Computed values

Compound; Symmetry; System; Theory; Result
tetragonal ordered AlP0.4As0.6; I-4m2, #119; at 2 GPa; DFT-PBEsol; median optical transition energy E_med 4.523 eV
tetragonal Pb2NbO4; I4/mmm, #139; -; DFT-PBEsol; volume per atom 15 Å^3/atom
monoclinic Ba5SnS6; C2/m, #12; +1.5% biaxial strain in the (100) plane; AK13; calculated Eg 3.5 eV
monoclinic Ba2FeCuO4; C2/m, #12; at 4.5 GPa; HISS; net spin moment 0.0 μB per atom
hexagonal SiSe; P63mc, #186; -; rev-vdW-DF2; E − E(Cmc21) 487.6 meV/atom
orthorhombic Ba3ZrTi2O9; Pmm2, #25; +3% biaxial strain in the (010) plane; DFT-r2SCAN; volume per atom 14 Å^3/atom
Cu2HfP2; P-3m1; -; DFT-HSE06; minimum optical phonon frequency ω_min at the Γ point (imaginary modes negative) 106.0 1/cm
pyrite-type PtN2; -; +1.6% biaxial strain in the (001) plane; DFT-HSE06; "calculated minimum direct energy gap 2.467 eV; hole effective mass (harmonic mean over directions) 0.256 m₀; strain energy 12.87 meV/atom; half-trace of the in-plane stress tensor (compression negative) 13.57 GPa"